Simulation summary

DFT-r2SCAN gives the (0001) LiZr2N3 surface (No. 164) a specific surface energy of 0.8 J/m².

r2SCAN+U+rVV10 gives the (11-20) CuTcO4 surface (No. 186) a specific surface energy of 0.4 J/m².

DFT-r2SCAN predicts that a neutral yttrium-site vacancy in EuYRh6B4 (No. 47) (Y-rich) has a defect formation enthalpy ΔHf of 2.5 eV.

DFT-r2SCAN predicts that the (10-11) Th3Ni3Sb4 surface (No. 160) (alternative termination, non-spin-polarized) (remark: may be polar) has a specific surface energy of 0.7 J/m².

DFT-r2SCAN gives LaF3 (No. 194) (spin-unpolarized) a formation enthalpy of -4.5 eV per atom. Experiment gives LaF3 (P-3c1) a formation enthalpy of -1732 kJ/mol.

DFT-r2SCAN predicts that Ag2(BF4)F2 (No. 26) has a bulk elastic modulus of 45 GPa.

r2SCAN+rVV10 predicts that ZrSiSe (No. 139) has a volumetric mass density of 5.93 g cm⁻³, an E_hull (compound itself excluded from the hull) of 52 meV per atom, an E_coh per atom of 5.69 eV per atom and a DOS(EF) of 0.22 per eV per atom. Measurements on ZrSiSe (tetragonal, P4/nmm) find a density of 5.98 g/cm³ (X-ray density).

r2SCAN+U predicts that MoO2 (Pbcn) has a maximum magnetic moment on an individual atom of 1.19 Bohr magnetons, a spontaneous magnetization of 0.67 T, a magnitude of the spin polarisation of the Fermi-level density of states of 100 % and an energy advantage of parallel spin alignment over the best alternative arrangement of 7 meV per magnetic atom.

r2SCAN0 predicts that Sr8Ca7CuO16 (No. 69) has a volumetric mass density of 4.41 g cm⁻³ and an E_hull (compound itself excluded from the hull) of 107 meV per atom.

the study of a defect in DD-RSH-CAM (on r2SCAN's structures) predicts that a lithium substitutional on zinc in Zn8In7AlS16Cl8 (No. 3) has a defect acceptor level above the VBM (DD-RSH-CAM) of 0.90 eV and a DD-RSH-CAM depth of the defect's deepest level from the nearer band edge of 0.90 eV.

DFT-r2SCAN predicts that MgHfWN4 (No. 91) has a net magnetization of 0.0 Bohr magnetons per atom.

DFT-r2SCAN predicts that the (11-20) AlRhF6 surface (No. 148) has a CO adsorption energy with the functional used in this calculation of -2.62 eV.